Simulation summary

* hexagonal RuIr (P-6m2, #187), (11-20) surface, 5.4 Å thick: PET-MAD-S 1.6 (machine-learned potential) surface energy 3.41 J/m2
* CdHgAsI (R3m), (11-20) surface, 8.9 Å film: LDA surface energy 0.22 J/m2
* NbW (Cmmm), (010) surface, 4.5 Å film: PBE (remark: doubtful: it includes the strain energy of another functional's geometry) surface energy 2.63 J/m2
* rhombohedral MgZr (R-3m, #166), (11-20) surface, 9.1 Å thick: PBEsol surface energy 1.43 J/m2
* monoclinic Ni3Zn2Sn2 (C2/m, #12), (001) surface, 9.4 Å thick: LDA surface energy 1.78 J/m2
* rock-salt indium monophosphide, (001) surface, 8.2 Å thick: RPBE (remark: doubtful: it includes the strain energy of another functional's geometry) surface energy 0.25 J/m2 [experiment: InP (F-43m): surface energy = 0.86 J/m² (single crystal, (110) face, indentation bend fracture)]
* monoclinic Sc2In2AlN5 (C2/m, #12), (100) surface, 9.1 Å thick: PBEsol surface energy 2.61 J/m2
* hexagonal NaMo3Se3 (P6_3/m, #176), (0001) surface, 8.9 Å thick: MACE-MPA-0+D3(BJ) (machine-learned potential) (remark: doubtful) surface energy 1.22 J/m2
* tetragonal Au3Cu (P4/mmm, #123), (110) surface, 6.1 Å thick: PET-OMAD-S (machine-learned potential) surface energy 1.33 J/m2
* orthorhombic FeNiB (Fmmm, #69), (110) surface, 3.6 Å thick: PET-OMat-S (machine-learned potential) surface energy 2.30 J/m2
* CdHgSe2 (P3m1), (11-20) surface, 6.5 Å film: PW91 (remark: doubtful: it includes the strain energy of another functional's geometry) surface energy 0.26 J/m2
* tetragonal SrCu2Sb2 (P4/nmm, #129), (100) surface, 4.5 Å thick: PET-OMAD-S (machine-learned potential) surface energy 0.60 J/m2
* Ti2TaMo3 (Cmmm), (010) surface, 6.9 Å film: PET-OMAD-S (machine-learned potential) surface energy 2.42 J/m2
* SrPdPtAs2 (P4/nmm), (110) surface, 6.6 Å film: PET-OMat-S (machine-learned potential) surface energy 0.65 J/m2
* orthorhombic copper silver sulfide (AgCuS) (Cmcm, #63), (100) surface, 7.8 Å thick: LDA (remark: doubtful: it includes the strain energy of another functional's geometry) surface energy 0.43 J/m2
* orthorhombic HfTa2Si6 (C222, #21), (001) surface, 13.3 Å thick: PBEsol surface energy 2.60 J/m2
* orthorhombic HfZrTiN3 (Imm2, #44), (010) surface, 6.7 Å thick: PBE (remark: doubtful: it includes the strain energy of another functional's geometry) surface energy 1.33 J/m2
* orthorhombic Nb2AsP (Imm2, #44), (010) surface, 5.1 Å thick: PW91 (remark: doubtful: it includes the strain energy of another functional's geometry) surface energy 2.48 J/m2
* ZrGeSi (Fdd2), (010) surface, 4.6 Å film: PET-OMat-S (machine-learned potential) surface energy 1.34 J/m2
* trigonal AuCuSn2 (P-3m1, #164), (11-20) surface, 8.5 Å thick: optB86b-vdW (remark: doubtful: it includes the strain energy of another functional's geometry) surface energy 0.92 J/m2
* NaYS2 (R-3m), (11-20) surface, 8.0 Å film: PBE surface energy 0.77 J/m2
* Al (Fm-3m), (001) surface, 10.0 Å film: PBEsol surface energy 1.13 J/m2 [experiment: Al (Fm-3m): mean surface energy = 1.08 J/m² (solid at melting point)]
* rhombohedral GaAl4As5 (R3m, #160), (11-20) surface, 4.1 Å thick: PBE surface energy 0.54 J/m2
* trigonal Zn3SSe2 (P3m1, #156), (11-20) surface, 4.0 Å thick: PBE+D4 (remark: doubtful: it includes the strain energy of another functional's geometry) surface energy 0.45 J/m2
* rhombohedral AgGaNBr (R3m, #160), (11-20) surface, 6.6 Å thick: PET-OMat-S (machine-learned potential) surface energy 0.30 J/m2
* cubic cadmium(II) selenide (F-43m, #216), (110) surface, 17.2 Å thick: PBEsol+D3(BJ) (remark: doubtful: it includes the strain energy of another functional's geometry) surface energy 0.56 J/m2
* monoclinic TiSiN2O (Cc, #9), (010) surface, 5.8 Å thick: LDA (remark: doubtful: it includes the strain energy of another functional's geometry) surface energy 1.71 J/m2
* body-centered cubic metallic lithium, (110) surface, 12.1 Å thick: PBEsol surface energy 0.50 J/m2
* monoclinic InGaO3 (C2/m), (100) surface, 12.7 Å film: PET-OMAD-S (machine-learned potential) surface energy 0.48 J/m2
* FeNiSi4 (R-3m), (11-20) surface, 5.7 Å film: PBEsol (remark: doubtful: it includes the strain energy of another functional's geometry) surface energy 1.80 J/m2
* PtNiSi2 (Pmc21), (010) surface, 17.3 Å film: PBEsol surface energy 2.33 J/m2
* orthorhombic AuGa (Pnma, #62), (001) surface, 6.5 Å thick: PBE+D4 (remark: doubtful: it includes the strain energy of another functional's geometry) surface energy 1.13 J/m2